Calculated properties

r2SCAN+rVV10 gives CF3COOH adsorbed on clean (100) surface of TiN (1.16 nm² surface unit cell) a shortest distance from the molecule's O to the surface's Ti of 1.88 Å, a shortest distance from the molecule's C to the surface's Ti of 2.25 Å, an elongation of the molecule's most stretched C-O bond on adsorption of 18 % and a net Bader charge of the adsorbed molecule of -1.21 e.